{"compound": "the reaction CH3C(CH3)O* → CH3C(CH2)O* + H* on Mo(110)", "method": "r2SCAN+rVV10//rev-vdW-DF2", "remark": "not checked against measurements", "surface reaction energy ΔE, each adsorbate in its own cell [eV]": -0.73}
{"compound": "loss of one H atom from adsorbed CH2CHC to the Ru(10-11) surface, leaving CHCHC* and H*", "method": "r2SCAN+rVV10//rev-vdW-DF2", "remark": "not checked against measurements", "surface reaction energy ΔE, each adsorbate in its own cell [eV]": -0.46}